Q: What does rev-vdW-DF2 give for Br in place of one Mo atom 2.3 Å below the stepped Mo(321) surface (remark: this method missed its lab check on pure metals)?
A: The substitution energy (Br taken from gaseous HBr minus ½ H2, Mo returned to solid Mo) is 3.65 eV and the segregation energy (from the like site 4.0 Å deep, negative if this site is favored) is 0.18 eV.

Q: What does BEEF-vdW on rescaled rev-vdW-DF2 geometries give for a single Zn-for-Ru substitution in the uppermost atomic plane of Ru(0001) (remark: the same calculation in rev-vdW-DF2 missed its lab check on pure metals)?
A: The substitution energy (Zn taken from solid Zn, Ru returned to solid Ru) is -0.85 eV and the segregation energy (from the like site 4.2 Å deep, negative if this site is favored) is -1.26 eV.

Task: estimate the r²SCAN+rVV10 on rescaled rev-vdW-DF2 geometries result for Al/Ir-terminated IrAl(110) with one Ir atom 0.3 Å below the surface replaced by Mo (remark: the same calculation in rev-vdW-DF2 missed its lab check on pure metals; run without spin, though it may be magnetic).
Answer: substitution energy (Mo taken from solid Mo, Ir returned to solid Ir) 2.11 eV and segregation energy (from the like site 4.4 Å deep, negative if this site is favored) -0.28 eV

Q: What does rev-vdW-DF2 give for As in place of one Si atom in the top plane of the Mo/Si-terminated tetragonal MoSi2(110) surface (remark: this method missed its lab check on pure metals)?
A: The substitution energy (As taken from gaseous AsH3 minus 3/2 H2, Si returned to solid Si) is -0.74 eV and the segregation energy (from the like site 4.5 Å deep, negative if this site is favored) is -0.67 eV.

Task: estimate the RPBE on rescaled rev-vdW-DF2 geometries result for one I-for-Si substitution 0.4 Å deep in TaSi2(10-12) with Si termination (iodine relaxes away from the ideal site) (remark: the same calculation in rev-vdW-DF2 missed its lab check on pure metals).
Answer: substitution energy (I taken from gaseous HI minus ½ H2, Si returned to solid Si) -0.73 eV and segregation energy (from the like site 4.2 Å deep, negative if this site is favored) -5.06 eV

Task: estimate the r²SCAN+rVV10 on rescaled rev-vdW-DF2 geometries result for Mo substituting for one Al atom at a depth of 4.2 Å in Al/Ni-terminated NiAl(110) (remark: the same calculation in rev-vdW-DF2 missed its lab check on pure metals).
Answer: substitution energy (Mo taken from solid Mo, Al returned to solid Al) 2.53 eV

Task: estimate the rev-vdW-DF2 result for one oxygen atom incorporated on the silicon sublattice in the outermost plane of the silicon-terminated (011) face of PtSi (indexed with b < a < c, O off-site after relaxation) (remark: this method missed its lab check on pure metals; a host atom moved far off its site; metastable, as the impurity lies lower away from the site).
Answer: substitution energy (O taken from gaseous H2O minus H2, Si returned to solid Si) 1.41 eV and segregation energy (from the like site 5.1 Å deep, negative if this site is favored) -1.50 eV

Task: estimate the r²SCAN+rVV10 on rescaled rev-vdW-DF2 geometries result for Al/Ru-terminated RuAl(110) with one outermost Al atom replaced by F (fluorine relaxes away from the ideal site) (remark: the same calculation in rev-vdW-DF2 missed its lab check on pure metals; the slab may have a lower magnetic state).
Answer: substitution energy (F taken from gaseous HF minus ½ H2, Al returned to solid Al) 2.19 eV and segregation energy (from the like site 4.2 Å deep, negative if this site is favored) -3.73 eV

Task: estimate the r²SCAN+rVV10 on rescaled rev-vdW-DF2 geometries result for F in place of one Si atom 5.0 Å below the Ni/Si-terminated NiSi(010) surface (axes b < a < c) (remark: the same calculation in rev-vdW-DF2 missed its lab check on pure metals).
Answer: substitution energy (F taken from gaseous HF minus ½ H2, Si returned to solid Si) 2.67 eV

Q: What does r²SCAN+rVV10 on rescaled rev-vdW-DF2 geometries give for Ga substituting for one Al atom at a depth of 2.3 Å in Al-terminated θ-CuAl2(001) (remark: the same calculation in rev-vdW-DF2 missed its lab check on pure metals)?
A: The substitution energy (Ga taken from gaseous GaH3 minus 3/2 H2, Al returned to solid Al) is -1.31 eV and the segregation energy (from the like site 4.7 Å deep, negative if this site is favored) is 0.00 eV.

Task: estimate the RPBE on rescaled rev-vdW-DF2 geometries result for a single Ge-for-Rh substitution in the uppermost atomic plane of Rh(100) (remark: the same calculation in rev-vdW-DF2 missed its lab check on pure metals).
Answer: substitution energy (Ge taken from solid Ge, Rh returned to solid Rh) -1.57 eV and segregation energy (from the like site 3.7 Å deep, negative if this site is favored) -0.98 eV

Task: estimate the RPBE on rescaled rev-vdW-DF2 geometries result for substitutional Ni at a site 3.9 Å below the Pd(100) surface (remark: the same calculation in rev-vdW-DF2 missed its lab check on pure metals; magnetic, but relaxed without spin).
Answer: substitution energy (Ni taken from ferromagnetic solid Ni, Pd returned to solid Pd) 0.12 eV

Q: What does r²SCAN+rVV10 on rescaled rev-vdW-DF2 geometries give for W in place of one Cu atom 4.1 Å below the Cu(111) surface (remark: the same calculation in rev-vdW-DF2 missed its lab check on pure metals)?
A: The substitution energy (W taken from solid W, Cu returned to solid Cu) is 2.36 eV.

Task: estimate the r²SCAN+rVV10 on rescaled rev-vdW-DF2 geometries result for a δ-Ni2Si(100) slab with one atom of its terminating Ni plane replaced by Hf (crystal axes b, a, c in order of increasing length) (remark: the same calculation in rev-vdW-DF2 missed its lab check on pure metals; the clean slab may be magnetic).
Answer: substitution energy (Hf taken from solid Hf, Ni returned to ferromagnetic solid Ni) 0.13 eV

Q: What does RPBE on rescaled rev-vdW-DF2 geometries give for a single Ru_Ir defect on a site 0.7 Å under the stepped (211) surface of Ir (remark: the same calculation in rev-vdW-DF2 missed its lab check on pure metals)?
A: The substitution energy (Ru taken from solid Ru, Ir returned to solid Ir) is 0.05 eV and the segregation energy (from the like site 4.6 Å deep, negative if this site is favored) is 0.22 eV.

Task: estimate the rev-vdW-DF2 result for Co/Si-terminated CoSi2(110) with one Si atom 1.9 Å below the surface replaced by Al (remark: this method missed its lab check on pure metals).
Answer: substitution energy (Al taken from solid Al, Si returned to solid Si) 0.05 eV and segregation energy (from the like site 3.8 Å deep, negative if this site is favored) 0.02 eV

Q: What does BEEF-vdW on rescaled rev-vdW-DF2 geometries give for Cl_Si in CsCl-type RuSi(110) (Ru/Si termination, site depth 2.1 Å) (remark: the same calculation in rev-vdW-DF2 missed its lab check on pure metals)?
A: The substitution energy (Cl taken from gaseous HCl minus ½ H2, Si returned to solid Si) is 4.76 eV and the segregation energy (from the like site 4.2 Å deep, negative if this site is favored) is -0.33 eV.

Task: estimate the r²SCAN+rVV10 on rescaled rev-vdW-DF2 geometries result for one aluminum atom incorporated on the silicon sublattice in the outermost plane of the silicon-terminated (110) face of Mo3Si (remark: the same calculation in rev-vdW-DF2 missed its lab check on pure metals).
Answer: substitution energy (Al taken from solid Al, Si returned to solid Si) 0.65 eV and segregation energy (from the like site 3.2 Å deep, negative if this site is favored) 0.39 eV

Q: What does RPBE on rescaled rev-vdW-DF2 geometries give for Al substituting for one Si atom at a depth of 1.4 Å in Si-terminated RhSi(011) (MnP structure) (crystal axes b, a, c in order of increasing length) (remark: the same calculation in rev-vdW-DF2 missed its lab check on pure metals)?
A: The substitution energy (Al taken from solid Al, Si returned to solid Si) is 0.37 eV and the segregation energy (from the like site 4.2 Å deep, negative if this site is favored) is 0.13 eV.

Task: estimate the BEEF-vdW on rescaled rev-vdW-DF2 geometries result for one molybdenum atom incorporated on the silicon sublattice in the outermost plane of the silicon-terminated (111) face of NiSi2 (molybdenum relaxes away from the ideal site) (remark: the same calculation in rev-vdW-DF2 missed its lab check on pure metals).
Answer: substitution energy (Mo taken from solid Mo, Si returned to solid Si) 0.23 eV and segregation energy (from the like site 4.6 Å deep, negative if this site is favored) -0.36 eV

Task: estimate the RPBE on rescaled rev-vdW-DF2 geometries result for Ag in place of one W atom 5.1 Å below the Si-terminated tetragonal WSi2(112) surface (remark: the same calculation in rev-vdW-DF2 missed its lab check on pure metals).
Answer: substitution energy (Ag taken from solid Ag, W returned to solid W) 3.24 eV

Q: What does RPBE on rescaled rev-vdW-DF2 geometries give for N substituting for one Co atom at a depth of 0.9 Å in Co/Si-terminated CoSi(100) (nitrogen relaxes away from the ideal site) (remark: the same calculation in rev-vdW-DF2 missed its lab check on pure metals; the clean slab may be magnetic; metastable, as the impurity lies over 1 eV lower away from the site)?
A: The substitution energy (N taken from gaseous NH3 minus 3/2 H2, Co returned to ferromagnetic solid Co) is 3.35 eV.

Task: estimate the RPBE on rescaled rev-vdW-DF2 geometries result for Ru in place of one Co atom 2.1 Å below the Al/Co-terminated CoAl(110) surface (remark: the same calculation in rev-vdW-DF2 missed its lab check on pure metals).
Answer: substitution energy (Ru taken from solid Ru, Co returned to ferromagnetic solid Co) -0.05 eV and segregation energy (from the like site 4.1 Å deep, negative if this site is favored) 0.12 eV

Q: What does rev-vdW-DF2 give for Ru_Si in TiSi2(111) (C54 phase, Si termination, depth 4.4 Å) (a < b < c setting) (remark: this method missed its lab check on pure metals; the clean surface is partly reconstructed)?
A: The substitution energy (Ru taken from solid Ru, Si returned to solid Si) is 1.10 eV.

Task: estimate the r2SCAN result for Au substituting for W in amorphous W4N (site average) (remark: not checked against measurements; a learned potential made the glass).
Answer: substitution energy (against bulk Au and bulk W) 1.02 eV

Q: What does BEEF-vdW on rescaled rev-vdW-DF2 geometries give for Al/Sc-terminated Al3Sc(111) with one Sc atom 2.6 Å below the surface replaced by Zr (remark: the same calculation in rev-vdW-DF2 missed its lab check on pure metals)?
A: The substitution energy (Zr taken from solid Zr, Sc returned to solid Sc) is -0.22 eV and the segregation energy (from the like site 4.9 Å deep, negative if this site is favored) is -0.02 eV.

Q: What does r²SCAN+rVV10 on rescaled rev-vdW-DF2 geometries give for a single Sb-for-Nb substitution in the uppermost atomic plane of Nb(110) (remark: the same calculation in rev-vdW-DF2 missed its lab check on pure metals)?
A: The substitution energy (Sb taken from gaseous SbH3 minus 3/2 H2, Nb returned to solid Nb) is -3.73 eV and the segregation energy (from the like site 4.6 Å deep, negative if this site is favored) is -1.20 eV.

Q: What does BEEF-vdW on rescaled rev-vdW-DF2 geometries give for Ti in place of one Ir atom 0.8 Å below the Si-terminated IrSi(011) surface (axes b < a < c) (remark: the same calculation in rev-vdW-DF2 missed its lab check on pure metals)?
A: The substitution energy (Ti taken from solid Ti, Ir returned to solid Ir) is 0.20 eV and the segregation energy (from the like site 3.5 Å deep, negative if this site is favored) is 0.18 eV.

Task: estimate the rev-vdW-DF2 result for one F-for-Al substitution 4.0 Å deep in Al3Ti(110) with Al termination (remark: this method missed its lab check on pure metals).
Answer: substitution energy (F taken from gaseous HF minus ½ H2, Al returned to solid Al) 1.55 eV

Q: What does rev-vdW-DF2 give for substitutional Ta at a site 2.2 Å below the Ti(0001) surface (remark: this method missed its lab check on pure metals; magnetic, but relaxed without spin)?
A: The substitution energy (Ta taken from solid Ta, Ti returned to solid Ti) is 0.30 eV.

Task: estimate the r²SCAN+rVV10 on rescaled rev-vdW-DF2 geometries result for Si in place of one N atom 2.4 Å below the N-terminated ε-TaN(10-11) surface (remark: the same calculation in rev-vdW-DF2 missed its lab check on pure metals).
Answer: substitution energy (Si taken from solid Si, N returned to gaseous NH3 minus 3/2 H2) 5.43 eV and segregation energy (from the like site 4.8 Å deep, negative if this site is favored) -0.49 eV

Q: What does r2SCAN give for In substituting for W in amorphous WN (site average) (remark: not checked against measurements; a learned potential made the glass)?
A: The substitution energy (against bulk In and bulk W) is 2.07 eV.